Computed values

MoF6 on an otherwise clean Cu(111) surface, adsorbed as the whole molecule, 1.14 per square nanometre; vdW-DF2; shortest bond from adsorbate F to surface Cu 2.15 Å
P at the Ru/TiN coincidence phase boundary, (0001) plane of Ru against the Ti-terminated (111) plane of TiN, one solute per 1.01 nm² of interface, lattice-matched at 16:13 surface cells with a 13.9° twist, mismatch strain of 0.3% and 0.3% taken up by TiN; DFT (PBEsol) (remark: not checked against measurements; an idealized interface, with no sites tried inside the TiN); segregation energy from a substitutional site in bulk Ru (negative if bound) (most stable site) -1.34 eV
adsorbate-free Mo(110), surface Mo atom (bonded to H and 10 Mo; level with the adsorbate-free surface's top heavy atom; one of 2 alike) beside the adsorbed product of the step Me* → CH2* + H* (earlier: Me is adsorbed alone), adsorbate coverage of 0.89 per nm²; RPBE ΔSCF on r2SCAN+rVV10 geometries (remark: the product may have lower forms); core-level Mo 3d5/2 binding energy (from the Fermi level, calibrated to one measured line) 227.72 eV; core-level Mo 3d5/2 binding-energy shift (relative to the substrate's own line) -0.17 eV
silicon (100) surface, 2×1 dimer reconstruction, with one hydrogen atom on each dimer atom, reaction Si-H* + RuO4 → Si-(RuO4·H)*, lateral cell area: 1.18 nm²; r2SCAN+rVV10 (remark: not checked against measurements); reaction energy (from the separated reactants to the adsorbed products, with the surface annealed) -3.10 eV
Ti5Si3 [P63/mcm, no. 193], 0.2 atomic percent excess silicon; RPBE + dilute-defect thermodynamics (remark: the same calculation in r2SCAN missed its lab check on diffusion in compounds; a lower path may exist); effective activation energy at 300 °C of diffusion by the Si antisite-vacancy pair, formation plus migration (along c) 4.08 eV
a free-standing (101) film of 4 cation layers cut from polar orthorhombic (Pca21) ZrO2, polar axis c, with 1 × (OH⁻ added on the positive face and H⁺ added on the negative face) per 37 Å² cell; one-shot HSE06 on r2SCAN+rVV10 orbitals and geometries (remark: not checked against measurements; sensitive to the arrangement of H; the k-mesh can miss a band edge); ionisation energy (polarization's positive face) 6.89 eV; ionisation energy (polarization's negative face) 7.09 eV; electron affinity (polarization's positive face) 1.57 eV; electron affinity (polarization's negative face) 1.76 eV; theoretical band gap (counting any surface states) 5.32 eV
elementary step RhH(CO)4* + * → RhH(CO)3* + CO* on Rh(111); harmonic transition-state theory on optB88-vdW//rev-vdW-DF2 (remark: the same calculation in rev-vdW-DF2 missed its lab check on barriers; the barrier may be far too high, as the path may not begin at the reactant's lowest pose; it probably has a faster way to split); log10 of the backward rate constant in s⁻¹ (300 °C, per site at unit coverages) 1.2; log10 of the reaction probability per collision from the gas (300 °C) 0.0
post-reactive complex for Al(CH3)2Cl + BH3 → AlH(CH3)Cl + BH2CH3 (ligand exchange, gas phase), calculated as a singlet; r2SCAN-D4//ωB97X-D3(BJ) (remark: not checked against measurements); enthalpy at 298 K relative to the separated reactants -156.5 kJ/mol
m-phase HfO2 with P21/c symmetry, film constrained in plane to the (011) net of the polar phase, biaxially strained by -3%, in its own energetically favored orientation; DFT (r2SCAN) (remark: not checked against measurements); mean static permittivity (at fixed strain) 19.0; static permittivity normal to the film (at fixed strain, with its long axis at about 45° to the film's normal, its twofold axis in the film's plane and the normal within its acute angle) 16.9; mean optical permittivity 4.53; lowest principal static permittivity (at fixed strain) 15.1; middle principal static permittivity (at fixed strain) 18.9; highest principal static permittivity (at fixed strain) 22.9
gaseous MnI(CO)5, name: pentacarbonyliodomanganese; ωB97M-V//ωB97X-D3(BJ) (remark: not checked against measurements; probably a little low, as the bonds to iodine come out too short); anion vertical detachment energy 2.13 eV
(100) surface of β-ZrF4, top Zr atom (originally bonded to 6 F) carrying 1 TMEDA (TMEDA = tetramethylethylenediamine), lateral cell area of 1.54 nm²; r2SCAN+rVV10; Bader charge of the Zr atom 2.82 e; total Bader charge of the ligands 0.30 e; outward displacement of the Zr atom 0.29 Å; length of the Zr atom's shortest bond to the surface 2.10 Å; number of the Zr atom's remaining bonds to the surface 5
cubic BAs [F-43m], vacancy of As next to interstitial H, in its lowest form at each charge; DFT (r2SCAN) (remark: not checked against measurements); relaxation volume (charge +1, Fermi level at the valence band top) 3.1 Å³; relaxation volume (charge +1, Fermi level at the conduction band bottom) 2.0 Å³; slope of the formation energy with tensile biaxial strain in the (001) plane (charge +1, Fermi level at the valence band top) -42 meV/%; slope of the formation energy with tensile strain under uniaxial stress along [110] (charge +1, Fermi level at the valence band top, minimum over orientations) -32 meV/%; slope of the formation energy with tensile strain under uniaxial stress along [110] (charge +1, Fermi level at the valence band top, maximum over orientations) -9 meV/%
Al2O3-on-GaN heterostructure with (0001) substrate orientation, O atom (bonded to 3 Al at 1.84 to 1.90 Å; 4.2 Å from the defect's centre; 5.3 Å into the amorphous Al2O3 from the interface at the N face (000-1) of GaN) at an O vacancy (charge +2; 4.8 Å into the amorphous Al2O3 from the interface at the Ga face (0001) of GaN) in a stack; r2SCAN ΔSCF on HSE06 geometries (remark: atoms' shifts narrowly missed their lab check; one small model of the interface; the glass has partly ordered; includes a wider rearrangement of the stack); core-level O 1s binding-energy shift (relative to the mean line inside the amorphous Al2O3 without the defect) 0.22 eV
substrate-free Hf0.5Zr0.5O2 film 7 cation layers thick, cut parallel to the (001) plane of the monoclinic P21/c crystal, bare, with alternating planes of hafnium and zirconium; r2SCAN+rVV10 (remark: not checked against measurements; the k-mesh can miss a band edge); ionisation energy (face with the higher vacuum level) 7.31 eV; ionisation energy (face with the lower vacuum level) 7.20 eV; electron affinity (face with the higher vacuum level) 3.46 eV; electron affinity (face with the lower vacuum level) 3.35 eV; theoretical band gap (counting any surface states) 3.85 eV
isolated He⁰–Sn⁰ atom pair, lowest-energy state found, with respect to the isolated atoms; scalar-relativistic Hartree-Fock (remark: not checked against measurements); interaction energy (0.8 Å apart) 57.19 eV; interaction energy (0.9 Å apart) 36.70 eV; interaction energy (1 Å apart) 23.59 eV; interaction energy (1.1 Å apart) 15.27 eV; interaction energy (1.2 Å apart) 9.989 eV; interaction energy (1.3 Å apart) 6.630 eV
W(110) whose terrace holds 5.3 Cl atoms per nm², etch step *WO2Cl + *Cl → WO2Cl2(g) (the W is an adatom, and takes Cl from the terrace), lateral cell area of 1.13 nm²; r2SCAN+rVV10; zero-point correction to the activation barrier -0.01 eV; zero-point correction to the reaction energy (to the separated products) -0.02 eV
gaseous NiF(OH), name: fluoro(hydroxo)nickel; ωB97M-V//ωB97X-D3(BJ); ground-state spin multiplicity 3
HNMe2 adsorbed on dried amorphous SiO2, with strained, exposed Si and 1.4 free OH per nm², adsorbed as the whole molecule, 0.69 per square nanometre; r2SCAN+rVV10 (remark: one small patch, and a learned potential made the glass; the surface is metastable, as it has a lower form); deformation energy of the surface 1.05 eV; deformation energy of the adsorbate 0.08 eV; interaction energy of the deformed adsorbate and surface -3.12 eV; nonlocal dispersion term of the adsorption energy -0.25 eV
4H-SiC(0001), with one H on each top Si atom, band of the Si-H stretch of SiH bonded to three C (5 modes per cell) at the reacting site before the step Si-H* + MoO2Cl2 → Si-MoO2Cl* + HCl, 1.0 nm² cell; rev-vdW-DF2; harmonic wavenumber (intensity-weighted mean) 2119 cm-1
Hf0.25Zr0.75O2, tetragonal, S.G. P42/nmc, 6.25% of cation sites occupied by Ge, fully relaxed Zr23Hf7Ge2O64 supercell, one special quasi-random structure; r2SCAN+rVV10 (remark: not checked against measurements); shortest edge of the pseudocubic cell 5.062 Å; middle edge of the pseudocubic cell 5.065 Å; longest edge of the pseudocubic cell 5.202 Å
gas-phase ligand exchange SiH2I2 + SiH2Cl2 → SiH2ClI + SiH2ClI; ωB97M-V//ωB97X-D3(BJ) (remark: not checked against measurements); reaction enthalpy at 298 K 3.3 kJ/mol; Gibbs energy of reaction at 100 °C and 1 bar -1.7 kJ/mol; Gibbs energy of reaction at 200 °C and 1 bar -3.1 kJ/mol; Gibbs energy of reaction at 300 °C and 1 bar -4.6 kJ/mol; Gibbs energy of reaction at 400 °C and 1 bar -6.1 kJ/mol
bare Cu(111) versus methylated amorphous SiO2 (a model of SiOCH), with 2.8 Si-CH3 and 1.4 OH per nm², initial uptake of Si2Cl6 after the inhibitor (dimethylamino)trimethylsilane (100 Pa; a layer with a one-molecule gap in each cell wherever it stays, which leaves SiOCH with none), precursor at 10 Pa; transition-state theory on r2SCAN+rVV10 (no better than guessing on published processes) (remark: this method missed its lab check on sticking probabilities; first steps on ideal surfaces, not a film's selectivity; one patch of a glass that a learned potential made; the slab may have a lower form; this approach missed its lab check on selectivity; uptake on Cu(111) may be too low); log10 of the uptake rate on Cu(111) over that on SiOCH (250 °C) 4.2; log10 of the uptake rate on Cu(111) over that on SiOCH (400 °C) 3.6; log10 of the uptake rate on Cu(111) over that on SiOCH (550 °C) 3.0
LaCuSi [P63/mmc], r2SCAN structure; DFT (PBEsol); product ρλ of resistivity and mean free path (constant mean free path, along a) 25.1 ×10⁻¹⁶ Ω m²; product ρλ of resistivity and mean free path (constant mean free path, along c) 64.0 ×10⁻¹⁶ Ω m²; product ρλ of resistivity and mean free path (constant mean free path, from the conductivity's mean over directions) 31.5 ×10⁻¹⁶ Ω m²
gaseous SiH(NH2)3⁺, doublet, cation of: triaminosilane; ωB97X-D3(BJ); Si-H distance (center to ligand) 1.463 Å; shortest Si-N distance (center to ligand) 1.666 Å; longest Si-N distance (center to ligand) 1.754 Å; smallest H-Si-N angle 110 degrees; largest H-Si-N angle 115 degrees; smallest N-Si-N angle 89 degrees
gas-phase bond fission of InFCl2 yielding InCl2 + F; PBE0-D3(BJ)//ωB97X-D3(BJ) (remark: not checked against measurements); bond dissociation energy at 0 K 4.30 eV
Ge(111), with one H on each top Ge atom, etch step (*Ge)GeF3 + HF(g) → *GeH + GeF4(g) (HF breaking the last Ge-Ge back bond; once the site has reacted with 2 HF), 1.25 nm² cell; rev-vdW-DF2//r2SCAN+rVV10 (remark: not checked against measurements); adsorption energy before reaction (negative if bound) -0.37 eV; reaction energy (from the separated reactants to the separated products, at the best site found) 0.35 eV
InGaZnO4 [P2/m, no. 10], Li at the Zn position paired with N at the O position, Ga and Zn ordered in rows, charge -1, spin 1/2, on the O site with 2 Ga and 2 Zn at a mean 2.03 Å, about Cs symmetry, nucleus: Ga with 4 O at 1.88 to 2.09 Å and 1 N at 1.90 Å, 1.9 Å from the atom with the most spin, mean of 2 alike; PBEsol on HSE06 geometries (remark: the isotropic part lacks core polarization); isotropic ⁶⁹Ga hyperfine coupling a -123 MHz; axial ⁶⁹Ga hyperfine coupling b (A∥ = a + 2b) 1.21 MHz
non-crystalline Ga2O3, O atom (bonded to 3 Ga; 2.58 Å from the defect) at an O vacancy holding two H (charge 0; as two H on metals; the missing O was bonded to 3 Ga; nearest metals Ga at 1.6 Å, Ga at 1.8 Å, Ga at 2.7 Å, Ga at 2.8 Å and Ga at 3.4 Å); DFT (r2SCAN) (remark: not checked against measurements; a learned potential made the glass; with the core hole its sign may differ); initial-state O 1s binding-energy shift (relative to its element's mean in the defect-free film) 0.09 eV; initial-state O 1s binding-energy shift (relative to the same atom without the defect) 0.38 eV
bixbyite In2O3 [Ia-3, no. 206], Be at the In position, global-minimum configuration found for each charge state; DD-r2SCAN (remark: not checked against measurements); relaxation volume (charge -1, Fermi level at the valence band top) -5.7 Å³; relaxation volume (charge -1, Fermi level at the conduction band bottom) -11.4 Å³; slope of the formation energy with tensile biaxial strain in the (001) plane (charge -1, Fermi level at the valence band top, minimum over orientations) 38 meV/%; slope of the formation energy with tensile biaxial strain in the (001) plane (charge -1, Fermi level at the valence band top, maximum over orientations) 98 meV/%; slope of the formation energy with tensile strain under uniaxial stress along [110] (charge -1, Fermi level at the valence band top, minimum over orientations) -25 meV/%; slope of the formation energy with tensile strain under uniaxial stress along [110] (charge -1, Fermi level at the valence band top, maximum over orientations) 92 meV/%
rhombohedral Sb2Te3, Hf at the Sb position; r2SCAN+rVV10 with HSE06 band edges + a hydrogenic model with r2SCAN's band mass (remark: an unsure finite-size correction; spin-orbit coupling matters here, and is left out; less sure for a partly filled d or f shell; this method missed its lab check); transition level above valence band (+1/0) 0.43 eV; transition level below conduction band (+1/0) 0.00 eV
NH2* on O-precovered Ru(10-15), 8.9 O nm⁻², simulation cell of 1.35 nm² in the surface plane; optB88-vdW//rev-vdW-DF2 (remark: the same calculation in rev-vdW-DF2 missed its lab check on clean surfaces; the layer rearranges into a higher form than its reference, and a lower one may exist; the search may have missed a lower arrangement of the layer); formation energy (against NH3(g) and H2(g)) -0.88 eV; change in adsorption energy from the clean surface (positive if weaker) 0.40 eV
InAl7N8 [Cm, no. 8], As at the In position, atomically ordered alloy; r2SCAN with HSE06 band edges; zero phonon line (hole capture at charge 0) 3.09 eV; relaxation energy (hole capture at charge 0) 1.34 eV; mean phonon energy (hole capture at charge 0) 57 meV; lower bound on the Huang Rhys factor (hole capture at charge 0) 23.6; classical barrier to nonradiative capture (hole capture at charge 0) 0.58 eV; emission width at 300 K (hole capture at charge 0) 0.73 eV